{"formula": "CsNa2Bi", "sg": "Fm-3m", "case": "(110) surface, 5.7 Å film", "xc": "GGA-PBEsol", "remark": "doubtful: the cells may differ in a second way, such as a distortion that only some of them made, so their differences needn't come from the stated change", "specific surface energy [J/m2]": 0.15}
{"formula": "InAgMg2Se4", "sg": "I-42m", "xc": "HSE", "formation energy per atom [eV per atom]": -0.99}